First-principles data

compound  space group  system  functional  remark  Fermi contact hyperfine parameter a of ¹¹⁵In [MHz]  axial hyperfine parameter b for indium-115 (with A∥ = a + 2b) [MHz]
IGZO  P2/m  substitutional osmium impurity at the gallium site, Ga and Zn ordered in rows, charge +2, spin 1/2, about Cs symmetry, nucleus: In with 6 O at 2.13 to 2.26 Å, 3.68 Å from the atom with the most spin, mean of 2 alike  PBEsol on HSE06 geometries  the isotropic part lacks core polarization  7.08  3.39
bixbyite indium(III) oxide  -  substitutional iron impurity at the indium site, charge +1, spin 2, on the In site with 6 O at a mean 2.19 Å, about C2 symmetry, nucleus: In with 6 O at 2.12 to 2.29 Å, 3.33 Å from the atom with the most spin, mean of 2 alike  HSE06 hybrid DFT  the isotropic part lacks core polarization  15.5  1.12